Calculated properties

Q: What does GGA-PBEsol give for ZnCdSiO4 [I212121]?
A: The a is 6.713 angstrom, the b-axis length is 7.040 angstrom and the lattice constant c is 7.425 angstrom.

Q: What does rev-vdW-DF2 give for an isolated sheet of gallium telluride [R3m] (1 layer)?
A: The average nearest-neighbor distance is 2.570 angstrom, the thickness d from the bottommost to the topmost atom is 5.015 angstrom and the a is 4.096 angstrom.

Q: What does HSE06@PBE give for gallium niobate [Cmmm]?
A: The calculated band-gap energy is 3.52 eV.

Q: What does DFT-LDA give for Ga substituting for Hg in CdHgTe2 [R3m] (1 in 7) (remark: doubtful)?
A: The substitutional energy is 0.08 eV.